3C-SiC, silicon vacancy defect neighboring a phosphorus atom occupying a silicon lattice site, 3C polytype, charge 0, spin 3/2, about Cs symmetry, nucleus: Si with 4 C at 1.83 to 1.92 Å, 4.91 Å from the atom with the most spin, mean of 2 alike by PBEsol on HSE06 geometries → net spin on the atom (in its Voronoi cell) 0.013 electrons